Calculated properties

At the HSE06 hybrid DFT level, the (11-20) surface of CuGe (space group P63/mmc) (11.3 Å film) shows a calculated band gap of 0.00 eV.
At the DFT (PBEsol) level, CuAu-ordered Ga2PAs (at a (001) biaxial strain of +1%) shows an a-axis lattice constant of 3.962 Å and a c lattice constant of 5.495 Å.
At the r2SCAN meta-GGA level, CrTl2AgCl6(010) surface (space group C2/m, monoclinic) (t_film = 10.3 Å) shows a magnetic moment per atom of 0.30 Bohr magnetons per atom.
According to r2SCAN meta-GGA, a neutral Tl vacancy (6-fold site) in Tl5Te2Br (space group I4/mcm) (32-atom cell, from the pure elements) (remark: doubtful: a label or description may not fit the structure that was computed) has a formation energy E_f of 1.09 eV.